First-principles data

[ωB97M-V/SMD//B3LYP-D4] aqueous oxidation of the Si-Si bond of SiH2(NH2)-SiH3 (a cluster model of silicon-rich nitride) by HO2⁻, stepwise oxidative pathway, 1 M etchant, 3 added explicit waters (remark: this method missed its lab check; probably overstates the barrier, as another protonated group would leave first): gas-phase electronic component of the free-energy barrier at 25 °C = -51.2 kJ mol⁻¹, continuum solvation correction ΔΔG_solv to the free-energy barrier at 25 °C = 96.7 kJ mol⁻¹, zero-point energy contribution to the Gibbs free energy of activation at 25 °C = -2.6 kJ mol⁻¹, thermal enthalpy contribution to the Gibbs free energy of activation at 25 °C = -3.6 kJ mol⁻¹, −TΔ‡S (25 °C) = 9.0 kJ mol⁻¹
[ωB97M-V/SMD//B3LYP-D4] Si–Si bond oxidation by H2O2 in the presence of NH3 in water (Si(SiH3)3-SiH3 cluster model of Si), nonconcerted oxidation, 3 additional explicit H₂O, 1 M preformed etchant complex (remark: this method missed its lab check): gas-phase electronic component of the free-energy barrier at 25 °C = 20.2 kJ mol⁻¹, continuum solvation correction ΔΔG_solv to the free-energy barrier at 25 °C = -7.9 kJ mol⁻¹, zero-point energy contribution to the Gibbs free energy of activation at 25 °C = 6.8 kJ mol⁻¹, thermal enthalpy contribution to the Gibbs free energy of activation at 25 °C = 0.0 kJ mol⁻¹, −TΔ‡S (25 °C) = 57.1 kJ mol⁻¹
[ωB97M-V/SMD//B3LYP-D4] aqueous cleavage of the Si-O bond of Si(CH=CH2)(CH3)2-OSiH3 (a cluster model of a silylated oxide or low-k film) by F⁻, 3 additional explicit H₂O, etchant at 1 mol L⁻¹, associative reaction path (remark: this method missed its lab check): gas-phase electronic component of the free-energy barrier at 25 °C = -31.2 kJ mol⁻¹, continuum solvation correction ΔΔG_solv to the free-energy barrier at 25 °C = 40.2 kJ mol⁻¹, zero-point energy contribution to the Gibbs free energy of activation at 25 °C = 12.6 kJ mol⁻¹, thermal enthalpy contribution to the Gibbs free energy of activation at 25 °C = -3.6 kJ mol⁻¹, −TΔ‡S (25 °C) = 64.9 kJ mol⁻¹
[ωB97M-V/SMD//B3LYP-D4] breaking of the Ga-N bond in a cluster model of GaN, GaF2(H2O)-NHGa(OH)2(H2O), on reaction with OH⁻ in the aqueous phase, 3 more waters included explicitly, 1 mol dm⁻³ etchant, proceeds by hydrolysis (remark: this method missed its lab check; the metal has fewer neighbors than in many solids, so may react far more easily than its film; the metal may hold too few waters; ωB97M-V's barriers on metals are below measured ones; forms with a further bridge, which can be much lower, were left out): gas-phase electronic component of the free-energy barrier at 25 °C = 34.9 kJ mol⁻¹, continuum solvation correction ΔΔG_solv to the free-energy barrier at 25 °C = 23.5 kJ mol⁻¹, zero-point energy contribution to the Gibbs free energy of activation at 25 °C = -5.0 kJ mol⁻¹, thermal enthalpy contribution to the Gibbs free energy of activation at 25 °C = -0.6 kJ mol⁻¹, −TΔ‡S (25 °C) = -0.2 kJ mol⁻¹
[ωB97M-V/SMD//B3LYP-D4] attack of aqueous F⁻, accompanied by NH4⁺, that breaks the Si–Si bond of the Si cluster model SiH(SiH3)(OH)-SiH3, with 3 extra water molecules treated explicitly, 1 mol L⁻¹ preassembled etchant, via an associative pathway (remark: this method missed its lab check): gas-phase electronic component of the free-energy barrier at 25 °C = -19.2 kJ mol⁻¹, continuum solvation correction ΔΔG_solv to the free-energy barrier at 25 °C = 16.4 kJ mol⁻¹, zero-point energy contribution to the Gibbs free energy of activation at 25 °C = 7.4 kJ mol⁻¹, thermal enthalpy contribution to the Gibbs free energy of activation at 25 °C = -0.7 kJ mol⁻¹, −TΔ‡S (25 °C) = 55.7 kJ mol⁻¹
[ωB97M-V/SMD//B3LYP-D4] breaking of the Si-O bond in a cluster model of SiO2, Si(OSiH3)(OH)2-OSiH3, on reaction with HF2⁻ in the aqueous phase, no added explicit water, 1 mol L⁻¹ etchant, associative reaction path (remark: this method missed its lab check; with so few waters the barrier may be far off): gas-phase electronic component of the free-energy barrier at 25 °C = 27.2 kJ mol⁻¹, continuum solvation correction ΔΔG_solv to the free-energy barrier at 25 °C = -3.7 kJ mol⁻¹, zero-point energy contribution to the Gibbs free energy of activation at 25 °C = 5.2 kJ mol⁻¹, thermal enthalpy contribution to the Gibbs free energy of activation at 25 °C = -3.9 kJ mol⁻¹, −TΔ‡S (25 °C) = 11.9 kJ mol⁻¹
[ωB97M-V/SMD//B3LYP-D4] the aqueous oxidation of the Si-Si bond of SiH2-SiH2 in the ring SiH2(SiH2)4 (a cluster model of amorphous silicon) by H2O2, 3 further explicit waters, etchant at 1 mol/L, multistep oxidation (remark: this method missed its lab check): gas-phase electronic component of the free-energy barrier at 25 °C = 62.9 kJ mol⁻¹, continuum solvation correction ΔΔG_solv to the free-energy barrier at 25 °C = 16.2 kJ mol⁻¹, zero-point energy contribution to the Gibbs free energy of activation at 25 °C = -1.4 kJ mol⁻¹, thermal enthalpy contribution to the Gibbs free energy of activation at 25 °C = -1.2 kJ mol⁻¹, −TΔ‡S (25 °C) = 55.2 kJ mol⁻¹
[ωB97M-V/SMD//B3LYP-D4] the aqueous oxidation of the Si-B bond of SiH2(OH)-BH3⁻ (a cluster model of boron-doped silicon) by H2O2 with HF, 3 further explicit waters, etchant at 1 mol/L, its parts already together, one-step oxidation (remark: this method missed its lab check; another of the molecules may react from a side branch more easily; B3LYP-D4 and ωB97M-V disagree, so the saddle may be misplaced; probably too high, as this functional overestimates saddles with a long O-O bond): gas-phase electronic component of the free-energy barrier at 25 °C = -26.4 kJ mol⁻¹, continuum solvation correction ΔΔG_solv to the free-energy barrier at 25 °C = 106.3 kJ mol⁻¹, zero-point energy contribution to the Gibbs free energy of activation at 25 °C = 3.9 kJ mol⁻¹, thermal enthalpy contribution to the Gibbs free energy of activation at 25 °C = -0.7 kJ mol⁻¹, −TΔ‡S (25 °C) = 50.7 kJ mol⁻¹